Calculated properties

Mo$_{3}$Pt (Pm-3n), keeping the Nb$_{3}$Pt lattice
functional: PBEsol+DMFT
largest lasting moment of a d shell in the paramagnet: 0.171 μB
largest instantaneous moment of a d shell: 1.820 μB
mass enhancement of the quasiparticles: 1.161

InGa2AlAs4 (Pmm2), +2.4% biaxial strain in the (100) plane, other dimensions held
functional: DFT-PBEsol
remark: without LO-TO splitting
highest zone-center phonon: 347 cm-1